We ran DFT-PBEsol on tetragonal WV2O6 (P42/mnm) (-0.75% uniaxial strain parallel to [100]) and found that its net spin moment is 0.40 μB/atom.